Compound & Symmetry & Functional & Result \\
\hline
Li2AcBSe3S & Cm & DFT (r2SCAN) & hole effective mass (harmonic mean over directions) 0.664 m_e; largest normal-mode wavenumber at the simulation cell's Brillouin-zone center 625.6 1/cm; ΔH$_{mix}$ relative to Li$_2$AcBS$_4$ (I-42m) and Li$_2$AcBSe$_4$ (I-42m) 3.354 meV per atom \\
AlGaInP$_2$As & Cm, No. 8 & DFT (PBEsol) & hole effective mass (harmonic mean over directions) 0.177 m_e; arithmetic mean of the Voigt and Reuss shear moduli 39.60 GPa; VRH-averaged elastic modulus E 100.7 GPa; largest normal-mode wavenumber at the simulation cell's Brillouin-zone center 424.9 1/cm; ΔH$_{mix}$ relative to Ga$_2$AlP$_2$As (Cm) and In$_2$AlP$_2$As (Cm) 7.854 meV per atom; Poisson's ratio (Hill) 0.272 \\
LiYPtSi & F-43m & AM05 & hole effective mass (harmonic mean over directions) 0.288 m_e; elastic stiffness constant C$_{11}$ 167.2 GPa; elastic stiffness constant C$_{12}$ 91.95 GPa \\
HfAu$_2$Rb$_2$S$_4$ & C222, No. 21 & DFT (r2SCAN) & hole effective mass (harmonic mean over directions) 0.726 m_e \\